## Re2O4Cl5 (P1), -0.75% biaxial strain in the (001) plane
r2SCAN+rVV10 results
remark: doubtful
CBM effective mass: 4.42 m_e

## WMoSe4 (P-6m2)
GFN1-xTB (tight binding) results
remark: doubtful: it relaxed to a cell whose proportions differ from the given one's by over 8%
CBM effective mass: 1.06 m_e

## InGaScAlO6 (Cm), -1.2% biaxial strain in the (001) plane
GGA-PBE results
CBM effective mass: 0.35 m_e

## SnSi2Ge3 (Imm2), -2% uniaxial strain along [010]
GGA-PBEsol results
remark: doubtful: the gap is so narrow that the bands may be inverted
CBM effective mass: 0.30 m_e

## GeZrO4 (P-4m2)
GGA-PBE results
CBM effective mass: 0.25 m_e

## tetragonal PbTiO3 (P4mm), -0.8% uniaxial strain along [110]
GGA-PBE results
remark: doubtful
CBM effective mass: 0.86 m_e

## Al2InGaO6 (P-6m2)
GGA-PBEsol results
CBM effective mass: 0.26 m_e

## La2YScO6 (Amm2)
GGA-PBEsol results
CBM effective mass: 0.96 m_e

## GaAlB2N4 (P3m1)
revPBE results
CBM effective mass: 0.73 m_e

## MoWSe2Te2 (P-6m2)
rev-vdW-DF2 results
CBM effective mass: 0.70 m_e

## HfSi5N8 (R-3m)
GGA-PBEsol results
CBM effective mass: 0.45 m_e

## HfZr3Se8 (Amm2)
GGA-PBEsol results
remark: doubtful: the gap is so narrow that the bands may be inverted
CBM effective mass: 0.52 m_e